Calculated properties

Compound & Case & Functional & Remark & Solution energy (taking up monoclinic HfO2 and giving off rutile GeO2) [eV per Hf] \\
\hline
unsupported 6-cation-layer slab model of the rutile (P42/mnm) GeO$_2$ (110) surface & unterminated 2×1 slab cell, 36 Å², 1 Hf replacing Ge, dopants in the middle of the slab & one-shot HSE06 on r2SCAN+rVV10 orbitals and geometries & not checked against measurements & 1.447 \\